compound	symmetry	theory	result
Pb4IF7	Cmcm, orthorhombic	r²SCAN	calculated lowest direct bandgap including spin-orbit interaction 3.12 eV
Heusler alloy Ru2TiGe	-	r²SCAN	average second-order on-site IFC of Ru atoms 236 N/m; average second-order on-site IFC of Ti atoms 198 N/m; average second-order on-site IFC of Ge atoms 166 N/m